Computed values

With HSE12, we obtain for an IK2O6Y(110) slab (No. 225) (11.6 Å thick film) an electron affinity of 2.89 eV.
With revTPSS, we obtain for a nanosheet of CoI3 (No. 12) (3 ML) an electron affinity of 4.65 eV.
With HSE06 hybrid DFT, we obtain for the (110) surface of ScCuSnS3 (Cmc21) (7.2 Å film) an electron affinity of 3.43 eV.
With MS0, we obtain for the (010) surface of SrV2O6 (C2/m) (5.4 Å film) an electron affinity of 4.10 eV.
Calculations on the (010) surface of Zn5SeTe4 (Cm) (4.2 Å film) with HSE06 hybrid DFT yield an electron affinity of 2.69 eV.
Calculations on a thin (11-20)-oriented layer of Cd2HgMgTe4 (~9 Å thick, outermost Te replaced by S) with HSE06 hybrid DFT yield an electron affinity of 4.18 eV.
With DFT-LDA, we obtain for the (11-20) surface of Zn5S2SeTe2 (R3m) (4.0 Å film) an electron affinity of 3.11 eV.
Calculations on an elpasolite F6NaNiRb2(110) slab (11.8 Å thick film) with r²SCAN+rVV10 yield an electron affinity of 6.16 eV.
With r²SCAN+D3(BJ), we obtain for the (010) surface of InGaAlP3 (Cc) (11.9 Å film) an electron affinity of 3.94 eV.
Calculations on an AcF6Ga(11-20) slab (No. 166) (3.6 Å thick film) with r²SCAN+D4 yield an electron affinity of 2.44 eV.
Calculations on a SiSn(100) slab (No. 5) (8.5 Å thick hydrogen-passivated film) with optB88-vdW yield an electron affinity of 3.31 eV.
With HISS+SOC, we obtain for a nanosheet of Cl2HTl (No. 11) (3 ML) an electron affinity of 3.45 eV.
Calculations on the (010) surface of Sr6SeTe5 (C2/m) (6.9 Å film) with EV93 yield an electron affinity of 2.39 eV.
With r²SCAN+rVV10+SOC, we obtain for a monoclinic sodium metathioantimonite(001) slab (No. 15) (14.2 Å thick film) an electron affinity of 3.87 eV.
With HSE06 hybrid DFT, we obtain for a wurtzite manganese monotelluride(11-20) slab (4.4 Å thick film) (remark: not the ground state; doubtful: this k-mesh is coarse for a metal) an electron affinity of 3.05 eV.
With r²SCAN+D4, we obtain for the (11-20) surface of Ga2Al2P3As (P3m1) (7.8 Å film) an electron affinity of 3.71 eV.
With DFT-LDA, we obtain for a HI2K(100) slab (No. 140) (7.9 Å thick film) an electron affinity of 1.87 eV.
With SG4, we obtain for the (001) face of InI2 (indium(I) tetraiodoindate(III)) (No. 52) (5.5 Å thick film) an electron affinity of 3.66 eV.
With r²SCAN+D3(BJ)-ATM, we obtain for the (11-20) surface of MgCdZn2Te4 (R3m) (8.8 Å film) an electron affinity of 3.36 eV.
Calculations on a nanosheet of I6Na2U (No. 148) (1 layer thick) with r²SCAN+D3(BJ) yield an electron affinity of 5.22 eV.
Calculations on the (100) face of RbIO2F2 (rubidium difluoroiodate) (No. 29) (4.2 Å thick film) with r²SCAN+rVV10 yield an electron affinity of 2.42 eV.
Calculations on the (110) face of BaZnOS (barium zinc oxysulfide) (No. 29) (10.2 Å thick film) with DFT (PBEsol) yield an electron affinity of 2.21 eV.
Calculations on an AgGaOS(001) slab (No. 14) (14.6 Å thick film) with DFT (PBEsol) yield an electron affinity of 4.73 eV.
Calculations on an orthorhombic perovskite CaCrO3(001) slab (10.5 Å thick film) with HSE06 hybrid DFT (remark: not the ground state; doubtful) yield an electron affinity of 6.12 eV.